Crystal & Space group & Case & Functional & Remark & Substitution energy [eV] \\
\hline
IrSn2 & Fm-3m & titanium-for-tin substitution (Ti(Sn)), site fraction 1/16 & DFT (r2SCAN) & doubtful & -1.43 \\
AlMnNb6 & Pm-3 & chromium-for-manganese substitution (Cr(Mn)), site fraction 1/4 & DFT (r2SCAN) & - & 0.23 \\
Pt2ScSn & P63/mmc & gallium-for-tin substitution (Ga(Sn)), site fraction 1/8 & OFR2 & doubtful: it includes the strain energy of another functional's geometry & -0.24 \\
hexagonal perovskite Ba5Nb4O15 & - & palladium-for-niobium substitution (Pd(Nb)) (3-fold site), site fraction 1/4 & hybrid DFT (HSE06) & doubtful: it includes the strain energy of another functional's geometry & 11.32 \\
Cu$_3$AsSe$_4$ & I-42m & B on the Cu site (site 1 of 2), 1 in 12 & hybrid DFT (HSE06) & doubtful: it includes the strain energy of another functional's geometry & 1.27 \\
NTi3Zn3 & Fd-3m & sulfur-for-nitrogen substitution (S(N)), site fraction 1/4 & DFT (PBEsol) & - & 0.93 \\
Sr2SiO4 & Fddd & Ga substituting for Si, 1 in 6 & r2SCAN+rVV10 & - & 6.28 \\
Hg4STe3 & R3m & In substituting for Hg (site 4 of 4), 1 in 16 & hybrid DFT (HSE06) & doubtful: it includes the strain energy of another functional's geometry & -0.47 \\
Pd9V2Y & P4/mmm & gold-for-palladium substitution (Au(Pd)) (site 2 of 4), site fraction 1/18 & r2SCAN+D3(BJ)-ATM & doubtful: it includes the strain energy of another functional's geometry & 0.02 \\
In2Pd3Zn & P4/mmm & copper-for-palladium substitution (Cu(Pd)) (next to 4 In, 6 Pd and 4 Zn), site fraction 1/12 & hybrid DFT (HSE06) & doubtful: it includes the strain energy of another functional's geometry & 1.19 \\
HfTi2Ni2Si3 & Pm & Mn substituting for Ni (5-fold site), 1 in 8 & DFT (PBEsol) & - & 0.00 \\
CoSi4Ti & R-3m & aluminum-for-silicon substitution (Al(Si)) (6-fold site), site fraction 1/16 & DFT (PBEsol) & - & 0.21 \\
Ti2AlC MAX phase & P63/mmc & Bi substituting for Ti, 1 in 16 & hybrid DFT (HSE06) & - & 5.64 \\
ordered In0.5Al0.5P0.875As0.125 & Pm & gallium-for-indium substitution (Ga(In)) (site 3 of 4), site fraction 1/8 & vdW-DF-cx & doubtful: it includes the strain energy of another functional's geometry & -0.39 \\
TiAl3-type InPd3 & - & magnesium-for-indium substitution (Mg(In)), site fraction 1/8 & DFT (PBEsol) & - & 0.07 \\
CuIn2PSe2 & I-4m2 & zinc-for-copper substitution (Zn(Cu)), site fraction 1/5 & hybrid DFT (HSE06) & - & 0.32 \\
La3SnO3 & C2/m & In substituting for Sn, 1 in 4 & DFT (r2SCAN) & doubtful & 0.50 \\
InZr5 & P-62m & molybdenum-for-zirconium substitution (Mo(Zr)) (next to 2 In and 10 Zr), site fraction 1/30 & DFT (r2SCAN) & - & 0.95 \\
RhTaZr2 & P4/mmm & tungsten-for-tantalum substitution (W(Ta)), site fraction 1/8 & DFT (r2SCAN) & - & 0.08 \\
IrRu3 & P63/mmc & iron-for-ruthenium substitution (Fe(Ru)), site fraction 1/18 & DFT (PBEsol) & - & 0.16 \\
Nb5Se4 & I4/m & calcium-for-niobium substitution (Ca(Nb)) (12-fold site), site fraction 1/15 & DFT (PBEsol) & - & 1.50 \\
N2ScY & P2/m & phosphorus-for-nitrogen substitution (P(N)) (site 2 of 4), site fraction 1/12 & N12 & doubtful: it includes the strain energy of another functional's geometry & 1.90 \\
Zn2Si2P3As & C2 & S substituting for As, 1 in 4 & WC & doubtful: it includes the strain energy of another functional's geometry & 0.12 \\
Hf2Mn3Ga & R-3m & Zr substituting for Hf, 1 in 8 & PET-MAD-S 1.6 (machine-learned potential) & - & 0.10 \\
ClH2LiO & Pmma & bromine-for-chlorine substitution (Br(Cl)), site fraction 1/8 & DFT-LDA & doubtful: it includes the strain energy of another functional's geometry & 0.40 \\
beta1-AlCu3 & - & germanium-for-aluminum substitution (Ge(Al)), site fraction 1/8 & DFT (PBEsol) & doubtful & 0.79 \\
Al2As5BGa2 & R3m & silicon-for-aluminum substitution (Si(Al)) (site 2 of 2), site fraction 1/8 & DFT-LDA & doubtful: it includes the strain energy of another functional's geometry & 1.58 \\
Cu3Au-type Cu3Pt & - & gallium-for-platinum substitution (Ga(Pt)), site fraction 1/8 & DFT (PBEsol) & - & -0.30 \\
ordered PtSSe0.5Te0.5 & Cm & bismuth-for-platinum substitution (Bi(Pt)) (next to 1 S, 2 Se and 3 Te), site fraction 1/12 & hybrid DFT (HSE06) & doubtful: it includes the strain energy of another functional's geometry & 1.91 \\
cubic S2Ti & Fd-3m & iridium-for-titanium substitution (Ir(Ti)), site fraction 1/16 & vdW-DF2 & doubtful: it includes the strain energy of another functional's geometry & 3.62 \\
S2Se2SnW & P-6m2 & indium-for-tin substitution (In(Sn)), site fraction 1/4 & rVV10 & doubtful: it relaxed to a cell whose proportions differ from the given one's by over 8% & -0.04 \\
τ-MnAl & P4/mmm & Ag substituting for Mn, 1 in 16 & PET-OMat-S (machine-learned potential) & - & 0.99 \\